Crystal	System	Theory	Remark	⁷¹Ga quadrupolar coupling constant C_Q [MHz]
amorphous InGaZnO4 (cooled at 3 K/ps)	Ga atom (bonded to 4 O; 3.84 Å from the defect) at interstitial H (charge -1; as H on metal; nearest metals Zn at 1.8 Å, Zn at 2.0 Å, Ga at 2.0 Å, Ga at 2.8 Å and Zn at 3.1 Å)	HSE06 on r²SCAN geometries	such values missed their lab check; a learned potential made the glass; usually not the lowest form at this charge; the sign means little, as η is near 1	-25.1
amorphous mixed oxide of indium, gallium and zinc in the atomic proportions 2:1:1	Ga atom (bonded to 4 O; 3.67 Å from the defect) at an O vacancy holding one H (charge -1; as H on metal; the missing O was bonded to 1 In, 1 Ga and 1 Zn; nearest metals In at 2.2 Å, In at 2.6 Å, Ga at 3.3 Å, Zn at 3.6 Å and Ga at 3.8 Å)	LAK on r²SCAN geometries	such values missed their lab check; a learned potential made the glass; it may ionize in a larger cell; metals trap two of the electrons, and in HSE06 such forms are almost never as stable as charge +1; includes a lasting rearrangement of the glass	18.9
amorphous mixed oxide of indium, gallium and zinc in the atomic proportions 1:3:6	Ga atom (bonded to 4 O at 1.77 to 1.90 Å), defect-free, quenched sample 4	LAK on r²SCAN geometries	such values missed their lab check; a learned potential made the glass	-15.5
non-crystalline Ga-Zn oxide of metal composition Ga:Zn = 1:2	Ga atom (bonded to 4 O; 2.81 Å from the defect) at interstitial H (charge -1; as H on metal; nearest metals Zn at 1.7 Å, Zn at 1.7 Å, Zn at 2.8 Å, Ga at 2.8 Å and Zn at 3.1 Å)	HSE06 on r²SCAN geometries	such values missed their lab check; a learned potential made the glass; usually not the lowest form at this charge	30.7